DFT results

Within PET-OMat-S (machine-learned potential), zincblende MgS is found to have an energy relative to the P42/mnm structure of -16.70 meV/atom.